the Ca3Ir–amorphous zirconia interface was studied in DFT (r2SCAN) (remark: a learned potential made the glass; this method failed a lab check: effective work function on HfO₂), where its effective work function equals 3.57 eV.